DFT results

PBEsol run on Pd3Pt3SiGe2 (P-6) finished: cell volume per atom = 14.8 Å³/atom
rev-vdW-DF2 run on Mo3WTe6S2 (Pm) finished: cell volume per atom = 23.8 Å³/atom